1. coesite (SiO2) (C2/c), +2.25% biaxial strain in the (001) plane: non-SCC DFTB (tight binding) E(ε) − E(0) 6.707 meV/atom, mean biaxial stress (tension positive) 4.462 GPa
2. HgZnS2 (P3m1), +1% uniaxial strain along [11-20]: Stillinger-Weber (force field) E(ε) − E(0) 0.596 meV/atom, uniaxial stress (tension positive) 0.859 GPa
3. Pb2BiNbO6 (Amm2), -2% uniaxial strain along [001]: PBE E(ε) − E(0) 0.631 meV/atom, uniaxial stress (tension positive) -0.348 GPa
4. 4H-metallic silver, +4.5% shear strain between [1-100] and [0001]: EAM (force field) E(ε) − E(0) 2.506 meV/atom, shearing stress (τ) 1.021 GPa
5. rhombohedral Li2BiNbO6 (R3, #146), +0.5% uniaxial strain along [0001]: PBEsol E(ε) − E(0) 0.101 meV/atom, uniaxial stress (tension positive) 0.890 GPa
6. monoclinic Ga4AlAs3Sb2 (Cm, #8), +0.8% biaxial strain in the (001) plane: PBE E(ε) − E(0) 0.931 meV/atom, mean biaxial stress (tension positive) 0.821 GPa
7. rhombohedral LaBiAl2O6 (R32, #155), -0.75% biaxial strain in the (0001) plane: PET-OMAD-S (machine-learned potential) E(ε) − E(0) 1.733 meV/atom, mean biaxial stress (tension positive) -3.402 GPa
8. tetragonal lead zirconate titanate 50/50 (I4mm, #107), -1% biaxial strain in the (100) plane: PBEsol E(ε) − E(0) 2.075 meV/atom, mean biaxial stress (tension positive) -2.261 GPa
9. 27R-SiC (R3m), +3.6% uniaxial strain along [1-100]: Tersoff (force field) E(ε) − E(0) 19.68 meV/atom, uniaxial stress (tension positive) 17.13 GPa
10. tetragonal RuNiAl2 (P4/mmm, #123), +1.5% shear strain between [100] and [001]: MACE-MPA-0 (machine-learned potential) E(ε) − E(0) 0.912 meV/atom, shearing stress (τ) 1.511 GPa
11. orthorhombic BaSrZrTiO6 (Pmm2, #25), +1.5% uniaxial strain along [001], other dimensions held: vdW-DF-C09 E(ε) − E(0) 2.058 meV/atom, uniaxial stress (tension positive) 3.191 GPa
12. cubic Zr3Cu (Pm-3m, #221), -1% uniaxial strain along [111]: MEAM (force field) E(ε) − E(0) 0.901 meV/atom, uniaxial stress (tension positive) -1.429 GPa
13. ZrMo2ReS8 (P3m1), +2.4% biaxial strain in the (0001) plane: PBE+D3(BJ) E(ε) − E(0) 14.52 meV/atom, mean biaxial stress (tension positive) 5.451 GPa
14. rhombohedral Sc3In2N5 (R-3m, #166), -2% uniaxial strain along [0001]: PET-OMAD-S+D3(BJ) (machine-learned potential) E(ε) − E(0) 4.792 meV/atom, uniaxial stress (tension positive) -6.611 GPa
15. FeCo9 (P-6m2), +4.5% uniaxial strain along [1-100], other dimensions held: SevenNet-0 (machine-learned potential) E(ε) − E(0) 12.90 meV/atom, uniaxial stress (tension positive) 8.389 GPa
16. Bi2Sb4Te9, 2D form, -2% biaxial strain in its plane: PET-MAD-S 1.6+D3(BJ) (machine-learned potential) E(ε) − E(0) 5.364 meV/atom, avg. in-plane σ_2D (tension > 0) -1.433 N/m